According to HSE06+rVV10 on r2SCAN+rVV10 geometries, one Sn atom on free-standing monolayer GaSe with one Se vacancy in the upper face (remark: not checked against measurements; may not be converged; a trap on the path costs more to leave; from below, a trap on the path costs more to leave; assumes that the spin changes freely) has a penetration barrier from above, relative to the landing site of 2.14 eV and a through-layer migration barrier for an atom landing on the lower face, relative to its landing site of 0.58 eV.
At the rev-vdW-DF2 on r2SCAN+rVV10 geometries level, one Sb adatom on freestanding monolayer h-BN with a ring vacancy of six atoms whose 6 edge atoms each bear one H (remark: not checked against measurements; assumes that the spin changes freely) shows a permeation barrier across the sheet, referenced to the landing site of 1.58 eV.
According to RPBE on r2SCAN+rVV10 geometries, one Zn atom on free-standing monolayer h-BN with a 21.8° tilt boundary of pentagons and heptagons, with N-N bonds (remark: not checked against measurements) has a penetration barrier from above, relative to the landing site of 3.16 eV and a through-layer migration barrier for an atom landing on the lower face, relative to its landing site of 3.16 eV.
According to rev-vdW-DF2 on r2SCAN+rVV10 geometries, Bi/1T-PtS2 monolayer with one upper-face S monovacancy (one Bi atom, no substrate) (remark: not checked against measurements; may not be converged) has a penetration barrier from above, relative to the landing site of 2.84 eV and a through-layer migration barrier for an atom landing on the lower face, relative to its landing site of 1.36 eV.
At the HSE06-D3(BJ) on r2SCAN+rVV10 geometries level, unsupported single-layer h-BN containing one N monovacancy (V_N) with a single S atom on it (the relaxed defect's two sides differ, and one is called the upper) (remark: r2SCAN+rVV10 missed the one such barrier measured; only between two bound sites, not for getting free; leaving the opening costs more; partly strain, at r2SCAN+rVV10's lattice constant) shows a barrier to pass through the sheet from where it lands (from above) of 1.83 eV and a barrier to pass through the sheet from where it lands (from below) of 1.83 eV.
At the RPBE on r2SCAN+rVV10 geometries level, 1T-HfS2 monolayer, free-standing, with adjacent upper-face and lower-face S vacancies at minimum separation and one Sn atom (remark: not checked against measurements; may not be converged; assumes that the spin changes freely; leaving the opening costs more) shows a permeation barrier across the sheet, referenced to the landing site of 1.14 eV.
At the RPBE on r2SCAN+rVV10 geometries level, one K atom on defect-free freestanding single-layer 1T-TiS2 (remark: not checked against measurements) shows a permeation barrier across the sheet, referenced to the landing site of 5.52 eV.
According to rev-vdW-DF2 on r2SCAN+rVV10 geometries, Au adatom on freestanding perfect graphene, biaxially stretched by 6% (remark: not checked against measurements) has a permeation barrier across the sheet, referenced to the landing site of 7.92 eV.
At the rev-vdW-DF2 on r2SCAN+rVV10 geometries level, one Co atom on free-standing pristine graphene, at 2% biaxial tension (remark: not checked against measurements; assumes that the spin changes freely) shows a permeation barrier across the sheet, referenced to the landing site of 6.38 eV.
According to HSE06+rVV10 on r2SCAN+rVV10 geometries, one Co atom on defect-free freestanding single-layer 1T-PtSe2 (remark: not checked against measurements) has a permeation barrier across the sheet, referenced to the landing site of 0.89 eV and a barrier to cross the sheet from its most stable binding site of 1.09 eV.
At the r2SCAN+rVV10 level, 1T-TiS2 monolayer, free-standing, with adjacent upper-face and lower-face S vacancies at minimum separation and one Al atom (remark: not checked against measurements; the empty opening is metastable; assumes that the spin changes freely) shows a permeation barrier across the sheet, referenced to the landing site of 1.35 eV.
According to r2SCAN+rVV10 on rev-vdW-DF2 geometries, one Co atom on free-standing monolayer 1H-NbS2 with one S vacancy in the upper face (remark: not checked against measurements; a trap on the path costs more to leave; assumes that the spin changes freely; noisy, as this method makes the sheet falsely magnetic) has a penetration barrier from above, relative to the landing site of 1.62 eV and a through-layer migration barrier for an atom landing on the lower face, relative to its landing site of 1.93 eV.